Simulation summary

formula	system	functional	remark	result
W diffusion along the coincidence interface of Rh(111) with Ta-terminated WC-type TaN(0001)	matched at 16:13 surface cells, rotated by 13.9°, TaN strained by 1.5% and 1.5%	r2SCAN	this method missed its lab check; an idealized interface	excess energy of W on a substitutional site over the most favorable W configuration there 0.00 eV
W diffusion along the bcc-Mo Σ13 (431)[1̄11] symmetrical tilt grain boundary	-	PBEsol	the same calculation in r2SCAN missed its lab check	excess energy of W on a substitutional site over the most favorable W configuration there 0.00 eV; excess energy of the W_Mo–V_Mo defect complex over the most favorable W state there 1.73 eV; energy of interstitial or interstitialcy W above the most favourable W configuration there 2.17 eV